Computed values

Task: estimate the transition-state theory with Eckart tunneling on ωB97M-V//ωB97X-D3(BJ) result for the gas-phase reaction WO(CH3O)2F2 + CH3OH → WO(CH3O)3F + HF (remark: this method missed its lab check on rates; overstated, as the saddle lies below the reactants).
Answer: log10 of the reaction probability per collision (100 °C, high-pressure limit) -4.9, log10 of the reaction probability per collision (200 °C, high-pressure limit) -5.1, log10 of the reaction probability per collision (300 °C, high-pressure limit) -5.2 and log10 of the reaction probability per collision (400 °C, high-pressure limit) -5.3

Q: What does HSE06 on r²SCAN geometries give for an O atom (bonded to 4 In; 2.57 Å from the defect) at an O vacancy (charge +2; the missing O was bonded to 3 In and 1 Ga; nearest metals In at 1.9 Å, In at 2.2 Å, Ga at 2.4 Å, In at 2.6 Å and In at 3.3 Å) in amorphous In-Ga oxide (In:Ga = 3:1) (remark: such values missed their lab check; a learned potential made the glass)?
A: The quadrupole coupling C_Q of ¹⁷O is 2.95 MHz.

Task: estimate the rev-vdW-DF2 result for Si3H8 adsorbed on Si-terminated PtSi(011) (axes b < a < c) precovered with 3.8 CH2CHCH2 per nm² (1.58 nm² cell).
Answer: net Bader charge on the adsorbate -0.01 e, work function change on adsorption 0.03 eV and highest harmonic wavenumber of the adsorbate 2168 cm-1

Task: estimate the PBE0-D3(BJ) on r²SCAN+rVV10 geometries result for the reaction Si-O + HBr → Si-Br + H-O of one molecule with one Si-O bond in vitreous La2Si2O7 (one representative site, d(Si–O) = 1.66 Å, ∠Si–O–Si = 118°, attacked Si bound to 4 O, leaving O to 2 Si) (remark: barely checked against measurements; a learned potential made the glass; other bonds change too; probably about 0.2 eV too low, to judge by coupled cluster on molecules; the search is unsure in glasses with a metal; the highest of 3 saddles; a higher saddle may lie on the way).
Answer: transition-state energy (relative to the free gas and the empty glass) 1.61 eV

Q: What does r²SCAN+rVV10 give for the perovskite compound GdScO3 ((110) epilayer, +2% equibiaxial strain, Pnma) (remark: not checked against measurements)?
A: The mean bond length of Gd is 2.352 Å, the shortest bond of Gd is 2.248 Å, the effective coordination number of Gd is 5.9, the largest displacement of Gd from its ideal site is 0.37 Å, the mean bond length of Sc is 2.099 Å and the shortest bond of Sc is 2.073 Å.

Task: estimate the DFT-r2SCAN result for substitutional Al on the Ni site at the coincidence-site-lattice interface between Si-terminated NiSi2(111) and N-terminated TiN(111) (solute on the most compressed Ni site, one per 0.88 nm², 7:12 cell match, 10.9° rotation, TiN strain -2.8% and -2.8%) (remark: not checked against measurements; an idealized interface, with no sites tried inside the TiN; the solute relaxes over 1 Å off that site).
Answer: segregation energy from a substitutional site in bulk NiSi2 (negative if bound) -0.51 eV

Q: What does DFT-PBEsol give for the band of the rock of CH3 bonded to C (mixed with the twist of CH2 bonded to C and Mo; the higher in wavenumber of 2 such; one mode per cell) at the reacting site after the step O-MoCl4* + BEt3 → O-MoEtCl3* + BEt2Cl (earlier: MoCl5 binds at O-H and loses Cl as HCl) on low-cristobalite SiO2(101) (single-silanol coverage: 4.9 nm⁻²) (simulation cell of 1.6 nm²) (remark: such values missed their lab check in r2SCAN+rVV10; the product may have lower forms)?
A: The harmonic wavenumber is 1165 cm-1.

Q: What does r²SCAN ΔSCF on r²SCAN+rVV10 geometries give for a Ga atom (bonded to 3 C, and to N of the surface) of intact adsorbed GaMe3 on AlN(10-10), with one NH2 on each top Al and one H on each top N (coverage 1.08 per nm²) (remark: its lab check passed, but had no case like this; its calibration, in a metal, may not carry over)?
A: The core-level Ga 2p3/2 binding energy (from the vacuum level of the adsorbate-free surface, calibrated to one measured line) is 1120.23 eV.